Calculated properties

[r2SCAN+rVV10] Hf2ZrSnO8 (Pmmm), neutral V_O (next to 2 Hf and 1 Zr), 24-atom cell, from the pure elements (remark: doubtful: it includes the strain energy of another functional's geometry): formation energy = 7.51 eV
[PET-MAD-S 1.6+D3(BJ) (machine-learned potential)] Ga4Te2SeS (P3m1), neutral Ga_Te (site 1 of 2), 32-atom cell, from the pure elements: formation energy = 2.82 eV
[PET-OMat-S (machine-learned potential)] WMoSeTe3 (P3m1), neutral Se_Te (site 2 of 3), 24-atom cell, from the pure elements (remark: doubtful: it includes the strain energy of another functional's geometry): formation energy = -0.62 eV
[DFT (PBEsol)] GeSiO4 (P21), neutral V_Si, 24-atom cell, from the pure elements: formation energy = 15.09 eV